r²SCAN run on CsAlSnO4 (space group P2_1) finished: density = 4.35 g cm⁻³, signed distance to the hull of all other phases (positive above) = 84 meV per atom, cohesive energy of the solid = 5.00 eV/atom